Calculated properties

amorphous InGaZnO4 cooled from the melt at 3 K/ps, In atom (neighbours O at 2.04, 2.05, 2.09, 2.17 and 2.24 Å; nearest metal Ga at 3.06 Å; 2.64 Å from the defect) at interstitial H (charge +1; as a hydroxyl; nearest metals Ga at 2.4 Å, Zn at 2.5 Å, In at 2.6 Å, In at 3.1 Å and Zn at 3.1 Å)
functional: HSE06 ΔSCF on r2SCAN geometries
remark: not checked against measurements; a learned potential made the glass; without the cell's charged background, about 0.2 eV higher per unit of positive charge
core-level In 3d binding-energy shift (relative to its element's mean in the defect-free film): 0.00 eV

non-crystalline In-Ga oxide of metal composition In:Ga = 2:1, In atom (neighbours O at 2.10, 2.10, 2.12, 2.24 and 2.26 Å; nearest metal Ga at 3.18 Å; 2.59 Å from the defect) at interstitial H (charge +1; as a hydroxyl; nearest metals In at 2.6 Å, In at 2.6 Å, In at 2.8 Å, Ga at 2.8 Å and Ga at 3.0 Å)
functional: r2SCAN ΔSCF
remark: not checked against measurements; a learned potential made the glass; without the cell's charged background, about 0.2 eV higher per unit of positive charge
core-level In 3d binding-energy shift (relative to its element's mean in the defect-free film): 0.44 eV